| Compound | Symmetry | Case | Theory | Remark | Isotropic ²⁹Si hyperfine coupling a [MHz] | Axial ²⁹Si hyperfine coupling b (A∥ = a + 2b) [MHz] |
|---|---|---|---|---|---|---|
| 4H-silicon carbide | - | point defect Cd_{Si}, 4H polytype, charge -1, spin 1/2, on the hexagonal site of Si, about C1 symmetry, nucleus: Si with 4 C at 1.85 to 1.89 Å, 1.85 Å from the atom with the most spin | DD-PBE0 on HSE06 geometries | the isotropic part lacks core polarization | 24.9 | -1.14 |
| diamond cubic silicon | Fd-3m, #227 | V_{Si}-Li_{i} pair, charge +1, spin 1, about C3v symmetry, nucleus: Si with 3 Si at 2.32 to 2.35 Å and 1 Li at 2.48 Å, with the most spin, mean of 3 alike | HSE06 | the isotropic part lacks core polarization | -45.0 | -24.2 |